Simulation summary

We ran r2SCAN meta-GGA on Ca2Pt3AgGe4 (space group P-4m2) and found that its volume is 19.1 Å³ per atom.